| formula | space group | system | theory | formation energy [eV] |
|---|---|---|---|---|
| Na2LaSbTe4 | P2/m | neutral La-on-Na antisite (site 1 of 2), 32-atom cell, from the pure elements | MACE-MPA-0 (machine-learned potential) | -1.52 |